DFT results

[r2SCAN+rVV10] Ga2ZnCuNi5As (R3m, rhombohedral): mean atomic volume = 11.6 Å³/atom
[r2SCAN meta-GGA] ordered TiGe0.5Si1.5 (Pmma, orthorhombic): mean atomic volume = 14.7 Å³/atom
[r2SCAN+rVV10] Si4Se (Cmcm, orthorhombic): mean atomic volume = 21.7 Å³/atom
[r2SCAN meta-GGA] LiYH4 (Pban): mean atomic volume = 10.9 Å³/atom
[r2SCAN+rVV10] ordered Ge0.125Si0.875 (R-3m, rhombohedral): mean atomic volume = 20.3 Å³/atom
[r2SCAN meta-GGA] Li10Sr5Ge4SiO20 (C2): mean atomic volume = 11.8 Å³/atom
[optB86b-vdW] Al2CsSbTe2 (P-4m2, tetragonal): mean atomic volume = 34.1 Å³/atom
[r2SCAN meta-GGA] Ga2Hg3S6 (P31, trigonal), no spin: mean atomic volume = 23.8 Å³/atom
[HSE06 hybrid DFT] DyRbTe2 (R-3m, rhombohedral): mean atomic volume = 37.5 Å³/atom
[HSE06 hybrid DFT] In3Rh6AsS4 (P2, monoclinic): mean atomic volume = 17.3 Å³/atom
[r2SCAN meta-GGA] Tm3NdS6 (P21/m, monoclinic): mean atomic volume = 22.9 Å³/atom
[r2SCAN meta-GGA] ordered AlAs0.25P0.75 (Pmn21, orthorhombic): mean atomic volume = 21.1 Å³/atom